{"formula": "ZrWS3Se", "sg": "Pm", "xc": "TM", "mean density of states in a window of roughly ±0.2 eV centred on EF [states/eV per atom]": 0.553}
{"formula": "V2FeCu5", "sg": "P-4m2", "xc": "PBEsol", "spin polarisation near the Fermi level [%]": 5.88, "maximum atom-resolved spin moment [μ_B]": 1.521}
{"formula": "1T-HfSe2", "sg": "P-3m1", "case": "+1.5% uniaxial strain along [0001]", "xc": "r2SCAN+D3(BJ)", "me* [m_e]": 0.48}
{"formula": "CdZn3SnO6", "sg": "R3m", "xc": "WC", "formation enthalpy [eV/atom]": -1.4}
{"formula": "MnZrO3", "sg": "R3c", "case": "biaxial ε∥ = -0.75%, (0001) plane", "xc": "MS2", "calculated minimum direct band gap [eV]": 2.596}
{"formula": "Sc2OsNi", "sg": "P4/mmm", "xc": "BEEF-vdW", "remark": "doubtful", "mean density of states in a window of roughly ±0.2 eV centred on EF [states/eV per atom]": 0.386}
{"formula": "TaW4Cr4", "sg": "I4/mmm", "xc": "r2SCAN-L", "mean density of states in a window of roughly ±0.2 eV centred on EF [states/eV per atom]": 0.538}
{"formula": "BaLaFeTaO6", "sg": "I-4", "xc": "PBEsol+DMFT", "largest long-lived d-shell local moment in the paramagnetic state [μ_B]": 3.825, "maximum equal-time d-shell moment [μ_B]": 3.852}